Calculated properties

| formula | symmetry | system | functional | remark | result |
|---|---|---|---|---|---|
| SrCa(CO3)2 | Pmc21 | N on O's site, site 4c at 0.21 0.49 0.04 | r2SCAN with HSE06 band edges | further charges may be stable | unpaired electrons (charge 0) 1; unpaired electrons (charge -1) 0.00 |
| BeS | P42/mnm | (110) surface, ending in half a plane of Be2S2 over Be | DFT-r2SCAN | - | tensile surface stress averaged over directions 0.4 N/m |